First-principles data

With rev-vdW-DF2, we obtain for a single I_Si substitution 2.7 Å below the Si-terminated (10-11) surface of hexagonal MoSi2 (remark: metastable, as a structure with a displaced host atom lies over 1 eV lower) a height h of I above the top atoms of the bare surface of -2.51 Å, an I off-centering distance of 0.22 Å, a closest iodine–molybdenum contact distance of 2.59 Å, a closest iodine–silicon contact distance of 2.83 Å, an I Bader charge of -0.31 e and a Δr_max (host atoms) of 0.68 Å.